K2CuNbS4 [Fddd], lead dopant on a copper site, 1-in-4 replacement
functional: MVS
net spin magnetisation per cell: 1.004 Bohr magnetons
highest spin magnetic moment among all atomic sites: 0.269 Bohr magnetons

Y2Ir3Si5 [C2/c]
functional: r2SCAN
mean density of states in a window of roughly ±0.4 eV centred on EF: 0.336 states/eV per atom

MgScRhIn3 [Pmma], lanthanum dopant on a scandium site, 1-in-4 replacement
functional: r2SCAN+SOC
remark: doubtful: it includes the strain energy of another functional's geometry
substitutional energy: -0.77 eV

In2Ga3AsSb4 [Imm2]
functional: PBEsol
E_form: -0.10 eV per atom

CaNi4O8 [R-3m]
functional: PBEsol
mean density of states in a window of roughly ±0.4 eV centred on EF: 0.614 states/eV per atom
degree of spin polarisation around EF: 32.28 %
highest spin magnetic moment among all atomic sites: 1.235 Bohr magnetons

SrCa2Te3 [Immm], (001) surface, 20.4 Å film
functional: PBEsol
EA: 3.25 eV

Ta4Nb3 [R-3m], neutral Ta vacancy (next to 4 Nb and 4 Ta), 28-atom cell
functional: HSE12s
mean density of states in a window of roughly ±0.4 eV centred on EF: 1.051 states/eV per atom

CaPtAs [P-6m2], (11-20) surface plane, film 4.2 angstroms in thickness
functional: HSE06
mean density of states in a window of roughly ±0.2 eV centred on EF: 0.444 states/eV per atom

Fe5Si [P-3m1], (11-20) surface plane, film 7.9 angstroms in thickness
functional: HSE12s
remark: doubtful
workfunction: 4.58 eV

Ag2HgSnSSe3 [Cm], gallium dopant on a mercury site, 1-in-4 replacement
functional: PBEsol
substitutional energy: -0.50 eV

zinc-blende cadmium sulfide [F-43m], vanadium dopant on a cadmium site, 1-in-16 replacement
functional: r2SCAN
calculated largest gap near EF: 0.924 eV
calculated E_gap (HOMO-LUMO): 0.000 eV
measured: undoped CdS (sphalerite, F-43m): band gap = 2.42 eV (298 K)

Rb2CaZn2S4 [C2/m]
functional: N12-SX
calculated bandgap: 3.54 eV